{"formula": "tetragonal Ga2GeSe", "sg": "I-42d", "case": "temperature: 300, doping: 20", "xc": "a constant relaxation time in r²SCAN with spin-orbit coupling", "Seebeck coefficient with 10²⁰ electrons per cm³ at 300 K from the bands alone [μV/K]": -76, "Seebeck coefficient with 10²⁰ holes per cm³ at 300 K from the bands alone [μV/K]": 153}
{"formula": "cubic Ca3SbN", "sg": "Pm-3m", "case": "temperature: 300, doping: 20", "xc": "a constant relaxation time in r²SCAN with spin-orbit coupling", "Seebeck coefficient with 10²⁰ electrons per cm³ at 300 K from the bands alone [μV/K]": -74, "Seebeck coefficient with 10²⁰ holes per cm³ at 300 K from the bands alone [μV/K]": 58}
{"formula": "ThOs4B4", "sg": "P42/n", "case": "temperature: 300, doping: 20", "xc": "a constant relaxation time in r²SCAN with spin-orbit coupling", "Seebeck coefficient with 10²⁰ electrons per cm³ at 300 K from the bands alone [μV/K]": -81, "Seebeck coefficient with 10²⁰ holes per cm³ at 300 K from the bands alone [μV/K]": 85}
{"formula": "tetragonal SnMgCu2Te4", "sg": "I-42m", "case": "temperature: 300, bands: hse06, doping: 20", "xc": "Boltzmann transport at a constant relaxation time (r²SCAN's bands fitted to HSE06's, with spin-orbit coupling)", "Seebeck coefficient with 10²⁰ electrons per cm³ at 300 K from the bands alone [μV/K]": -74, "conductivity mass with 10²⁰ electrons per cm³ at 300 K [mₑ]": 0.33, "complexity factor with 10²⁰ electrons per cm³ at 300 K": 2.1, "peak power factor with electrons at 300 K for 10 fs [μW/(cm K²)]": 5.4, "peak power factor with electrons at 300 K for 10 fs along the best axis [μW/(cm K²)]": 6.1, "ratio of the best axis's peak power factor with electrons at 300 K to the worst axis's at that doping": 1.5}